r2SCAN meta-GGA gives NpOsPN [P4/nmm] a Np 6d orbital occupancy per atom of 1.8, an occupied Np 6d band center relative to the Fermi level of -3.81 eV, a Np 5f orbital occupancy per atom of 3.9, an occupied Np 5f band center relative to the Fermi level of -1.17 eV, an Os 5d orbital occupancy per atom of 7.1 and an occupied Os 5d band center relative to the Fermi level of -3.16 eV.
r2SCAN meta-GGA gives Ca₂AuSn₃ [Fmmm] an Au 5d orbital occupancy per atom of 9.7, an occupied Au 5d band center relative to the Fermi level of -5.19 eV, a Sn 5s orbital occupancy per atom of 1.5, an occupied Sn 5s band center relative to the Fermi level of -8.04 eV, a Sn 5p orbital occupancy per atom of 3.4 and an occupied Sn 5p band center relative to the Fermi level of -2.91 eV.
r²SCAN+rVV10 predicts that C₉H₂₄Cl₂N₂O [P1̄] has a C 2p orbital occupancy per atom of 3.0, a centre of gravity of the occupied C 2p states with respect to the top of the valence band of -4.31 eV, a H 1s orbital occupancy per atom of 0.7, a centre of gravity of the occupied H 1s states with respect to the top of the valence band of -4.95 eV, an O 2p orbital occupancy per atom of 4.8 and a centre of gravity of the occupied O 2p states with respect to the top of the valence band of -3.12 eV.
r²SCAN+U gives Cs3MnO3 [P-1] a Cs 5p orbital occupancy per atom of 5.9, a centre of gravity of the occupied Cs 5p states with respect to the top of the valence band of -8.85 eV, a Mn 3d orbital occupancy per atom of 5.0, a centre of gravity of the occupied Mn 3d states with respect to the top of the valence band of -3.08 eV, an O 2p orbital occupancy per atom of 5.2 and a centre of gravity of the occupied O 2p states with respect to the top of the valence band of -2.10 eV.